Simulation summary

wurtzite gallium mononitride (P6₃mc, #186), Ir in an interstitial position, net magnetization 0 μB (q = +1), 1 μB (q = 0) by HSE06 (remark: a lower electronic state was found; from an extrapolated curve; such barriers missed their lab check, and real ones can be far lower) -> hole capture barrier Eb (classical, CCD, initial charge state q = 0) 0.75 eV
amorphous HfO₂ surface with an OH density of 6.7 nm⁻², reaction O-H* + Ru(PhEt)(Et-chd) → O-Ru(Et-chd)(PhEt·H)* (Ru(PhEt)(Et-chd) = (1-ethyl-1,4-cyclohexadiene)(ethylbenzene)ruthenium), A = 1.19 nm², P = 10 Pa by transition-state theory on ωB97M-V//r²SCAN+rVV10 (remark: r2SCAN+rVV10 missed its lab check on sticking probabilities; a lower path may exist; crowded by its periodic images; one patch of a glass that a learned potential made; the product can fall back, so it assumes a further step that takes 1 s; with estimated vibrations) -> log10 of the site-normalised net rate (s⁻¹) at 150 °C, parallel reactions not considered -16.3, log10 of the site-normalised net rate (s⁻¹) at 250 °C, parallel reactions not considered -14.4, log10 of the site-normalised net rate (s⁻¹) at 350 °C, parallel reactions not considered -14.7, log10 of the site-normalised net rate (s⁻¹) at 450 °C, parallel reactions not considered -14.9
SiH₂OH* dissociation to SiH₂* + OH* over the Ru/Si-terminated CsCl-type RuSi(110) slab by harmonic transition-state theory on optB88-vdW//rev-vdW-DF2 (remark: the same calculation in rev-vdW-DF2 missed its lab check on barriers; the saddle is mainly another motion than the bond's breaking) -> log10 of the forward rate constant in s⁻¹ at 200 °C 0.7, log10 of the forward rate constant in s⁻¹ at 300 °C 2.9, log10 of the forward rate constant in s⁻¹ at 400 °C 4.4, log10 of the reverse rate constant in s⁻¹ at 300 °C, per site at unit coverages 9.0
cubic strontium titanium trioxide (Pm3̄m, #221), Mo dopant on a Sr site by r2SCAN -> Q_Bader(Mo), q = +4 2.84 e, Q_Bader(Mo), q = +3 2.54 e, Q_Bader(Mo), q = +2 2.21 e
adsorbate-free GaAs(001)-β2(2×4), reaction GaCl3(g) → GaCl2* + Cl* (dissociative adsorption; GaCl2 goes to the Ga atom and Cl to the As atom) at a threefold atom at the trench's edge and the dimer atom that it bears (bare Ga and bare As), 2.55 nm² supercell by transition-state theory on ωB97M-V//r²SCAN+rVV10 (remark: r2SCAN+rVV10 missed its lab check on barriers; one fragment hasn't reached its own site) -> log10(rate/s⁻¹) per free site from the gas at 1 Torr, 550 °C -0.6, log10(rate/s⁻¹) per free site from the gas at 1 Torr, 700 °C -0.1, common logarithm of the rate constant in s⁻¹ for the adsorbed reactant to cross the barrier at 400 °C -1.6, common logarithm of the rate constant in s⁻¹ for the adsorbed reactant to cross the barrier at 550 °C 1.2, common logarithm of the rate constant in s⁻¹ for the adsorbed reactant to cross the barrier at 700 °C 3.0
reaction between surface-bound Ta(NH₂)Br₄ and one hydrogen adatom to give Ta(NH₂)Br₃ and HBr, both adsorbed, on the N-terminated (101̄1) face of epsilon-phase TaN by harmonic transition-state theory on r²SCAN+rVV10//rev-vdW-DF2 (remark: the same calculation in rev-vdW-DF2 missed its lab check on barriers; a reactant or product has no intact minimum) -> log10 of the reverse rate constant in s⁻¹ at 300 °C, per site at unit coverages -4.5
amorphous TiO2 with 4.1 OH per nm², reaction O-H* + MoO2Cl2 → O-MoO2Cl* + HCl at a full inhibitor layer of bis(dimethylamino)dimethylsilane (bound by SiMe2(NMe2)2 + H* → SiC4H12N* + C2H7N; 2.0 per nm²), 1.46 nm² cell, gas at 10 Pa by transition-state theory on rev-vdW-DF2//r²SCAN+rVV10 (remark: not checked against measurements; one patch of a glass that a learned potential made; with estimated vibrations) -> log10 of the site-normalised net rate (s⁻¹) at 250 °C, parallel reactions not considered -1.8, log10 of the site-normalised net rate (s⁻¹) at 400 °C, parallel reactions not considered -1.4, log10 of the site-normalised net rate (s⁻¹) at 550 °C, parallel reactions not considered -1.1
H atom adsorbed on Mo(110) at a H precoverage of 8.0 nm⁻², supercell area of 1.12 nm² by optB88-vdW//rev-vdW-DF2 (remark: the same calculation in rev-vdW-DF2 missed its lab check on clean surfaces) -> reaction energy of formation from gaseous H₂ -0.60 eV, weakening of adsorption relative to the clean surface (positive if weaker) 0.07 eV
an isolated pair of neutral Mg and Cu atoms, lowest electronic state found, relative to the separate atoms by scalar-relativistic MP2 (remark: not checked against measurements) -> interaction energy at a separation of 1 Å 54.08 eV, interaction energy at a separation of 1.1 Å 33.75 eV, interaction energy at a separation of 1.2 Å 21.62 eV, interaction energy at a separation of 1.3 Å 14.10 eV, interaction energy at a separation of 1.4 Å 9.247 eV, interaction energy at a separation of 1.5 Å 5.986 eV
gas-phase dissociative ionization e⁻ + GeMe3Cl → GeMe3 + Cl⁺ + 2 e⁻ by r²SCAN-D4//ωB97X-D3(BJ) (remark: not checked against measurements) -> thermochemical onset at 0 K 17.46 eV
Fd-3m Ge_(1−x)Sn_x with x = 0.463% (2.0×10²⁰ substitutional Sn atoms per cm³), periodically repeated neutral dopants, lattice constants fixed at the undoped r2SCAN values, no SOC, L-point conduction band edge by LAK on r²SCAN geometries (remark: not checked against measurements) -> relative conduction band velocity at EF assuming one electron per dopant (doped over undoped, with the dopant-array band-folding correction) 1, unfolded CB spectral weight at EF assuming 1 e⁻ per dopant 99 %, Sn contribution to the conduction band at the energy reached by filling it with one electron per dopant 0.3 %, projected weight of the undoped conduction band on the atom to be replaced, at the level one electron per dopant would reach 0.5 %
clean NiAl(110) surface, C atom (bonded to O and 2 C, and to Ni of the surface; one of 2 alike) of intact adsorbed hexafluoroacetylacetone (enol), coverage = 1.08/nm2 by RPBE ΔSCF on r²SCAN+rVV10 geometries (remark: its lab check passed, but had no case like this) -> EB(C 1s) (EF = 0, calibrated to one experimental line) 285.85 eV
Sb_Si in TaSi₂(101̄2) (Si termination, depth 1.9 Å) by BEEF-vdW on rescaled rev-vdW-DF2 geometries (remark: the same calculation in rev-vdW-DF2 missed its lab check on pure metals) -> substitutional incorporation energy (Sb source: gaseous SbH₃ minus 3/2 H₂, Si sink: crystalline Si) 0.34 eV, solute segregation energy (zero at the corresponding site 4.2 Å deep, negative where this site is more stable) -0.13 eV
clean Ru(0001), reaction Ru(EtCp)2 → C14H17Ru* + H* (by C-H scission; Ru(EtCp)2 = bis(ethylcyclopentadienyl)ruthenium) at a full inhibitor layer of ethanol (bound by EtOH → C2H5O* + ½ H2; 5.7 per nm²), less one molecule per cell,, surface cell area 1.57 nm² by r²SCAN+rVV10 (remark: an unconfirmed saddle; the inhibitors move aside, over an unknown barrier) -> net Bader charge of the reacting Ru atom at the TS 0.10 e, net Bader charge of the reacting C atom at the TS -0.26 e, net Bader charge of the reacting H atom at the TS -0.02 e
amorphous InGaZnO₄ quenched at 3 K/ps, random atom, defect-free by LAK ΔSCF on r²SCAN geometries (remark: not checked against measurements; a learned potential made the glass) -> average Ga 2p binding energy shift of 14 sites with respect to the Ga average in the defect-free film -0.10 eV, shift in Ga 2p core-electron binding energy (ΔCEBE) from the Ga average of the film without defects, minimum of 14 sites -0.54 eV, Eb(Ga 2p, highest of 14 sites) − Eb(Ga 2p, defect-free film mean) 0.41 eV, 1σ of the Ga 2p CLS (N = 14 sites) 0.26 eV, Ga 2p ⟨ΔEb⟩ over the 11 sites with bonds to 4 O (zero at the mean Ga binding energy of the film without defects) -0.15 eV, Ga 2p ⟨ΔEb⟩ over the 3 sites with bonds to 5 O (zero at the mean Ga binding energy of the film without defects) 0.11 eV
Cu₂O(100) with 5.6 bridging OH/nm² (model of native copper oxide), reaction Mo(C6H6)2 → C12H11Mo* + H* (by C-H scission), surface cell area 1.43 nm² by rev-vdW-DF2//r²SCAN+rVV10 (remark: r2SCAN+rVV10 missed its lab check on barriers; a lower path may exist) -> activation barrier from the adsorbed state 1.53 eV
anatase TiO₂ co-doped with 1 Mg and 2 Sb on Ti sites per 8 formula units, lowest in energy of the arrangements tried, cell shape and volume relaxed, space group P2 by HSE06 on r²SCAN+rVV10 geometries (remark: not checked against measurements) -> calculated energy band gap 4.0 eV
clean TiN(100) surface, H2O adsorbed on a full inhibitor layer of butanethiol (bound by BuSH → C4H9S* + ½ H2; 5.6 per nm²), surface cell area 1.78 nm² by transition-state theory on r²SCAN+rVV10 (remark: this method missed its lab check on layers' densities and losses; includes a rearrangement of the surface) -> kB T² d ln k_des/dT for molecular desorption at 250 °C 0.74 eV, log10 of the prefactor of molecular desorption in s⁻¹ at 250 °C 17.1, log10[k_des,mol (s⁻¹)] at 150 °C 8.3, log10[k_des,mol (s⁻¹)] at 250 °C 10.0, log10[k_des,mol (s⁻¹)] at 350 °C 11.1, log10[k_des,mol (s⁻¹)] at 450 °C 11.9
RuAl (Pm-3m), Sn migration by the vacancy mechanism, on Ru's site, paired with a vacancy of Ru by RPBE on r²SCAN geometries (remark: not checked against measurements; an upper bound; activation energies built on it missed their lab check) -> migration energy for three-dimensional diffusion 2.27 eV, energy of the highest solute–vacancy exchange transition state above the lowest-energy solute–vacancy pair 2.07 eV
gaseous Mo(PhEt)(CO)3, name: tricarbonyl(ethylbenzene)molybdenum by ωB97M-V//ωB97X-D3(BJ) -> C-centred 2p character of the orbital holding the additional electron in the structurally relaxed anion 80 %, Mo-centred 4d character of the orbital holding the additional electron in the structurally relaxed anion 9 %, portion of the geometry-optimised anion's extra-electron orbital falling outside the shells occupied in the free atoms 5 %, RMS radius of the excess-electron orbital in the relaxed anion 2.2 Å
wurtzite GaN with Dy on 25% of the cation sites, stress-free, one quasi-random Ga36Dy12N48 cell, lowest unconstrained path found for polarization reversal in 48 formula units by r2SCAN (remark: not checked against measurements) -> activation barrier for ferroelectric switching 85.2 meV per formula unit
Re substituting for Ta in amorphous Ru₅₀Ta₅₀, mean across local environments, one per site by PBEsol on r²SCAN geometries (remark: the same calculation in r2SCAN missed its lab check; a learned potential made the glass; only 1 site gave a value; sites were chosen for an easy hop of the host's atom) -> activation energy offset from tantalum self-diffusion by vacancy hopping (migration energy difference minus vacancy binding energy) 0.26 eV
amorphous mixed oxide of indium, gallium and zinc in the atomic proportions 1:1:2, Zn atom (bonded to 4 O; 3.84 Å from the defect) at interstitial H (charge -1; as H on metal; nearest metals Zn at 1.5 Å, In at 2.0 Å, In at 3.3 Å, Zn at 3.6 Å and In at 3.7 Å) by r2SCAN (remark: such values missed their lab check; a learned potential made the glass; usually not the lowest form at this charge; includes a lasting rearrangement of the glass) -> zinc-67 quadrupolar coupling C_Q 19.2 MHz, asymmetry parameter of the nuclear quadrupole interaction 0.54
dissociation of SiH₄* into SiH₃* and H* on the Si-terminated C54 TiSi₂(111) surface precovered with 7.3 Cl atoms/nm², supercell area of 1.36 nm² by harmonic transition-state theory on r²SCAN+rVV10//rev-vdW-DF2 (remark: the same calculation in rev-vdW-DF2 missed its lab check on clean surfaces' barriers; the surface itself rearranges; the layer rearranges into a lower form than its reference; the layer has a lower arrangement that the search missed; counts from the reactant's rearranged layer; the top may be too high, as its layer is in a higher form than the reactant's; may include a further rebuilding of the surface) -> log10 of the forward rate constant in s⁻¹ at 200 °C 4.8, log10 of the forward rate constant in s⁻¹ at 300 °C 5.9, log10 of the forward rate constant in s⁻¹ at 400 °C 6.6
reaction [TiO(H₂O)₅]²⁺ ⇌ [Ti(OH)₃(H₂O)₃]⁺ + H⁺ in aqueous solution by PBE0-D3(BJ)/SMD//B3LYP-D4 with no outer waters and a literature proton hydration energy (remark: the same calculation in ωB97M-V/SMD missed its lab check; the method's mean absolute error on like measurements is 4.1 log units) -> dissociation constant (pKa, 25 °C) -3.6
the sublimation Ga2(NiPr2)2H4(s) → Ga2(NiPr2)2H4(g), molecular crystal, space group C2/c, 2 formula units per primitive cell, hypothetical packing copied from the Al analogue by PBE0-D4//rev-vdW-DF2 (remark: the same calculation in rev-vdW-DF2 missed its lab check on differences between like compounds) -> sublimation energy excluding zero-point and thermal contributions 106.7 kJ/mol, molar enthalpy of sublimation at T = 298 K 103.5 kJ/mol, D4 dispersion contribution to the static sublimation energy 113.7 kJ/mol
Si–O bond-breaking reaction of the SiO₂ model cluster Si(OH)₂F-OSi(OH)₃ with HF and H₃PO₄ in water, 1 M pre-complexed etchant, +3 explicit H2O, associative route by ωB97M-V/SMD//B3LYP-D4 (remark: this method missed its lab check; in ωB97M-V/SMD it lies below a neighboring minimum, so is no barrier from that side) -> free energy of the third transition state (Si-O bond breaking) with respect to the isolated reactants at 25 °C 37.3 kJ/mol
Ti_ad on free-standing ML 2H-MoS₂ at 4% tensile biaxial strain by r²SCAN+rVV10 (remark: not checked against measurements) -> binding energy of the free neutral atom to the sheet (positive if bound) 3.43 eV
Ir(211) with adsorbed O₃ by RPBE//rev-vdW-DF2 (remark: the same calculation in rev-vdW-DF2 missed its lab check; a stray imaginary mode, so a lower structure may lie near; some starts fell apart, so it may be short-lived) -> adsorption energy (negative values indicate binding) -2.93 eV, reaction energy of formation from gaseous H₂O and gaseous H₂ 5.64 eV
gas-phase reaction Sc(OiPr)3 → Sc(OH)(OiPr)2 + propene by ωB97M(2)//PBE0-D3(BJ) (remark: not checked against measurements) -> ΔH_rxn at 298 K 67.8 kJ/mol
cerium-doped Hf₀.₅Zr₀.₅O₂ in the polar Pca2_1 phase, Ce on 6.25% of cation sites, (001) film, in-plane biaxial strain -3%, a single quasi-random Hf₁₅Zr₁₅Ce₂O₆₄ configuration, best (lowest) unconstrained path found for reversing P in 32 f.u. by PBEsol (remark: not checked against measurements; the path passes a structure below both polar states) -> activation barrier for ferroelectric switching 31.2 meV per formula unit
dried amorphous SiO2, with strained, exposed Si and 1.4 free OH per nm², C atom (bonded to 2 H, C and S) of intact adsorbed EtSH, coverage 0.69 per nm² by r²SCAN+rVV10 (remark: one small patch, and a learned potential made the glass; the surface is metastable, as it has a lower form; at best metastable, as a reacted form is lower) -> r(C-H) 1.09 Å, length of the C–C bond 1.51 Å, r(C-S) 1.82 Å, height above the topmost non-hydrogen atom of the adsorbate-free surface 0.6 Å